Calculated properties

formula  symmetry  case  functional  result
tetragonal RbBF4 (rubidium tetrafluoroborate)  I-42m  -  HSE06  calculated band gap 9.94 eV
tetragonal Zn2RbAsTe  P4/mmm  -  HSE06  calculated band gap 1.63 eV
cubic HCl (hydrogen chloride)  P213  -  r2SCAN+rVV10  calculated band gap 6.30 eV
tetragonal RuMg2H2  I4/mmm  -  r²SCAN  energy of formation -0.29 eV per atom
cubic LiKTe  F-43m  -  r2SCAN+rVV10  net moment 0.00 μB per atom
hexagonal GaKSbH  P63mc  -  HSE06  energy of formation -0.39 eV per atom
orthorhombic PdPS (palladium phosphide sulfide)  Pbcn  temperature: 300  Boltzmann equation in r2SCAN+rVV10  mean lattice thermal conductivity at 300 K by the Boltzmann equation in r2SCAN 22.04 W/(m K); lattice thermal conductivity in its worst direction at 300 K by the Boltzmann equation in r2SCAN 3.57 W/(m K); ratio of the lattice thermal conductivity in r2SCAN with dispersion forces at 300 K in the best direction to that in the worst 9.4; mean width of the phonons, as a share of their frequency, in r2SCAN with dispersion forces at 300 K 0.6 %; share of the lattice thermal conductivity that is tunnelling between modes at 300 K by the Boltzmann equation in r2SCAN 0.0 %
InGaS2  P-1  -  HSE06  calculated band gap 2.39 eV